First-principles data

We ran HISS on a neutral vacant Cu site in CuNiCo4 in R3, #146 (cell size N_atoms = 24) (remark: doubtful: the cells may be in different spin or electronic states, so their differences needn't come from the stated change) and found that its density of states N(E) averaged over approximately E_F ± 0.4 eV is 0.215 states/eV per atom, its spin polarization P close to the Fermi level is -7.08 %, its net spin magnetisation per cell is 35.42 μB and its maximum atom-resolved spin moment is 2.200 μB.
We ran PBEsol on a neutral vacant Rh site in GaRh2Hf in I4/mmm, #139 (cell size N_atoms = 32) and found that its density of states N(E) averaged over approximately E_F ± 0.4 eV is 0.359 states/eV per atom.
We ran PBEsol on NbVSr2O6 in C2/m, #12 and found that its density of states N(E) averaged over approximately E_F ± 0.4 eV is 0.343 states/eV per atom, its spin polarization P close to the Fermi level is 39.60 % and its maximum atom-resolved spin moment is 0.742 μB.
We ran PBEsol on Co6TaZrSc4 in I4/mmm, #139 and found that its density of states N(E) averaged over approximately E_F ± 0.4 eV is 0.740 states/eV per atom, its spin polarization P close to the Fermi level is 10.19 %, its Voigt–Reuss–Hill shear modulus is 58.87 GPa, its Hill Young's modulus E_H is 154.4 GPa, its maximum atom-resolved spin moment is 0.604 μB and its mixing enthalpy with respect to P4/mmm Sc2ZrCo3 and P4/mmm Sc2TaCo3 is 4.571 meV/atom.
When a neutral vacant Rh site (8-fold site) in Al4NiRh2Ru in P4mm, #99 (cell size N_atoms = 32) is calculated with r2SCAN+SOC, the density of states N(E) averaged over approximately E_F ± 0.4 eV is 0.334 states/eV per atom.
When Ga2Mo2C in P6_3/mmc, #194 is calculated with r²SCAN, the density of states N(E) averaged over approximately E_F ± 0.4 eV is 0.404 states/eV per atom.
When a neutral Au-on-Si antisite (3-fold site) in Y2Au2Si3 in P21/m (28-atom cell) is calculated with vdW-DF2, the density of states N(E) averaged over approximately E_F ± 0.4 eV is 0.298 states/eV per atom.
When a neutral Nb antisite on the Ca site (site 1 of 2) in Nb3HfCa4N8 in R-3m, #166 (cell size N_atoms = 32) is calculated with PBEsol, the density of states N(E) averaged over approximately E_F ± 0.4 eV is 0.323 states/eV per atom.
When C substituting for N (site 2 of 2) in Mg3MoN3 in Cmcm (1 in 12) is calculated with PBEsol (remark: doubtful: the cells may differ in a second way, such as a distortion that only some of them made, so their differences needn't come from the stated change), the density of states N(E) averaged over approximately E_F ± 0.4 eV is 0.341 states/eV per atom.
We ran r²SCAN on ScZrPd4Ga2 in P-6m2 and found that its density of states N(E) averaged over approximately E_F ± 0.4 eV is 0.536 states/eV per atom.
When a neutral vacant O site (next to 3 Cr and 2 Fe) in xieite (Cr2FeO4) (cell size N_atoms = 42) is calculated with PBEsol, the density of states N(E) averaged over approximately E_F ± 0.4 eV is 0.417 states/eV per atom, the spin polarization P close to the Fermi level is -1.24 %, the net spin magnetisation per cell is 0.379 μB and the maximum atom-resolved spin moment is 3.389 μB.
When the neutral Au self-interstitial in AuPd3Ca in Imma, #74 (cell size N_atoms = 30) is calculated with PBEsol, the density of states N(E) averaged over approximately E_F ± 0.4 eV is 0.589 states/eV per atom.
We ran r²SCAN on a N-on-O substitution (site 3 of 11) in Magnéli phase Ti6O11 (substitution level 1/22) and found that its density of states N(E) averaged over approximately E_F ± 0.4 eV is 0.398 states/eV per atom, its spin polarization P close to the Fermi level is 41.45 %, its net spin magnetisation per cell is 2.966 μB and its maximum atom-resolved spin moment is 0.412 μB.
When a vanadium-on-Pt substitution in CuAu-I-type MnPt (substitution level 1/16) is calculated with AM05, the density of states N(E) averaged over approximately E_F ± 0.4 eV is 0.729 states/eV per atom, the spin polarization P close to the Fermi level is 5.34 %, the net spin magnetisation per cell is 1.179 μB and the maximum atom-resolved spin moment is 3.347 μB.
When Ga3MoZr4 in I4/mcm, #140 is calculated with HSE06, the density of states N(E) averaged over approximately E_F ± 0.4 eV is 0.725 states/eV per atom.
We ran PBEsol on Zn4CuHf in Cmmm, #65 and found that its density of states N(E) averaged over approximately E_F ± 0.4 eV is 0.367 states/eV per atom.
When a neutral Ir vacancy (site 3 of 4) in ZrTa2Ir9 in P4/mmm (24-atom cell) is calculated with BEEF-vdW, the density of states N(E) averaged over approximately E_F ± 0.4 eV is 0.633 states/eV per atom.
When VTiZr6N2 in Cm, #8 is calculated with LDA, the density of states N(E) averaged over approximately E_F ± 0.4 eV is 0.999 states/eV per atom.
We ran r2SCAN+SOC on a Cu-on-Ni substitution (12-fold site) in Ni8ZrLaB2 in P6/mmm, #191 (substitution level 1/24) and found that its density of states N(E) averaged over approximately E_F ± 0.4 eV is 0.588 states/eV per atom.
We ran r2SCAN+D3(BJ) on a neutral Ag vacancy (6-fold site) in Ca3Ag4Al7 in P-1 (28-atom cell) and found that its density of states N(E) averaged over approximately E_F ± 0.4 eV is 0.361 states/eV per atom.
When a neutral vacant Zr site (next to 3 Ni, 6 Si and 5 Zr) in NiZr4Si4 in C2/m, #12 (cell size N_atoms = 27) is calculated with OFR2 (remark: doubtful: the average over energy may be far from the value at the Fermi level itself, and can even change the other way), the density of states N(E) averaged over approximately E_F ± 0.4 eV is 0.489 states/eV per atom.
When a Cl-on-F substitution in AgTeF6 in P-31c, #163 (substitution level 1/24) is calculated with SOGGA, the density of states N(E) averaged over approximately E_F ± 0.4 eV is 0.202 states/eV per atom.
When Co2Si in Pnma is calculated with HSEsol, the density of states N(E) averaged over approximately E_F ± 0.4 eV is 0.314 states/eV per atom, the spin polarization P close to the Fermi level is -25.99 % and the maximum atom-resolved spin moment is 1.390 μB.
When Mo7V in R-3m, #166 is calculated with HSEsol, the density of states N(E) averaged over approximately E_F ± 0.4 eV is 0.412 states/eV per atom.
We ran r2SCAN+SOC on a neutral Nb-on-Mg antisite in MgNb2Ir3 in P4/mmm (24-atom cell) and found that its density of states N(E) averaged over approximately E_F ± 0.4 eV is 0.679 states/eV per atom.
We ran r2SCAN-L on a neutral vacant Ir site (8-fold site) in Al2InIr3 in P4/mmm, #123 (cell size N_atoms = 24) and found that its density of states N(E) averaged over approximately E_F ± 0.4 eV is 0.279 states/eV per atom.
We ran HSE06 on a neutral vacant La site in Ga2YLa in P4/mmm, #123 (cell size N_atoms = 32) and found that its density of states N(E) averaged over approximately E_F ± 0.4 eV is 0.418 states/eV per atom.
When SnSi3CGe3 in Pmm2, #25 is calculated with r²SCAN, the density of states N(E) averaged over approximately E_F ± 0.4 eV is 0.119 states/eV per atom.
When Ru substituting for Co in Co2FeAl in Fm-3m (6.25% Ru) is calculated with PBEsol, the density of states N(E) averaged over approximately E_F ± 0.4 eV is 0.466 states/eV per atom, the spin polarization P close to the Fermi level is -5.02 %, the net spin magnetisation per cell is 38.52 μB and the maximum atom-resolved spin moment is 2.757 μB.
When an O-on-P substitution (site 1 of 2) in PtMgP in Pmc2_1, #26 (substitution level 1/8) is calculated with PBEsol, the density of states N(E) averaged over approximately E_F ± 0.4 eV is 0.284 states/eV per atom.
When Ta6AlGe in Pm-3 is calculated with rev-vdW-DF2, the density of states N(E) averaged over approximately E_F ± 0.4 eV is 1.068 states/eV per atom.
When Ir10CoNi in Cm is calculated with MS1, the density of states N(E) averaged over approximately E_F ± 0.4 eV is 1.182 states/eV per atom, the spin polarization P close to the Fermi level is 0.00 % and the maximum atom-resolved spin moment is 1.915 μB.